crystal, space group, functional, formation energy per atom [eV per atom], measured
Al₃B₄O₁₂Sn, "R32, rhombohedral", DFT (r2SCAN), -2.70, -
Ba₂O₅S, "C2/m, monoclinic", DFT (r2SCAN), -2.50, -
palladium cobalt oxide delafossite, -, DFT (r2SCAN), -1.07, -
Zn2NI, Pnma, DFT (r2SCAN), -0.34, -
Ba2SrBN3, P4/mmm, DFT (r2SCAN), -1.03, -
SrCaTe2, R-3m, r2SCAN+rVV10, -1.98, -
L12 titanium trialuminide, -, DFT (r2SCAN), -0.41, TiAl3 (I4/mmm): formation enthalpy = -145.2 kJ/mol (from fcc Al and alpha-Ti)
SrInAs, Pnma, r2SCAN+rVV10, -0.95, -
BiGeO₆Sb, "P-31c, trigonal", DFT (r2SCAN), -1.61, -
strontium titanium oxide Sr₄Ti₄O₁₁, "Amm2, orthorhombic", r2SCAN+U, -3.31, -
vanadium oxide V₄O₉, "Pnma, orthorhombic", r2SCAN+U, -2.37, -
lithium tin sulfide Li₂SnS₃, "C2/c, monoclinic", DFT (r2SCAN), -1.04, -
europium vanadium oxide Eu₂VO₄, "I4/mmm, tetragonal", DFT (r2SCAN), -3.12, -
bismuth indium gallium sulfide BiIn₂GaS₆, "P2₁/m, monoclinic", r2SCAN+rVV10, -0.72, -
sodium strontium gallium phosphide Na₃Sr₃GaP₄, "P6₃mc, hexagonal", r2SCAN+rVV10, -0.96, -
Cu₂LaO₂Te₂Y, "P4mm, tetragonal", DFT (r2SCAN), -2.04, -
Li2MnF5, C2/c, r2SCAN+U, -3.00, -
calcium scandium rhodium oxide Ca₃ScRhO₆, "R-3c, rhombohedral", DFT (r2SCAN), -2.88, -
silver magnesium manganese oxide Ag₂MgMnO₄, "P2/m, monoclinic", r2SCAN+U, -1.61, -
silver titanium sulfide AgTi₃S₆, "P-31c, trigonal", DFT (r2SCAN), -1.35, -
magnesium rhodium phosphide Mg₄Rh₇P₆, "Im-3m, cubic", DFT (r2SCAN), -0.84, -
F₃Mg₃N, "Pm-3m, cubic", DFT (r2SCAN), -2.81, -
digallium trisulfide, "I4₁md, tetragonal", r2SCAN+rVV10, -0.79, Ga2S3 (Cc): formation enthalpy = -516.3 kJ/mol (298 K)
F₃O₂Rh₂, "C2/c, monoclinic", DFT (r2SCAN), -1.46, -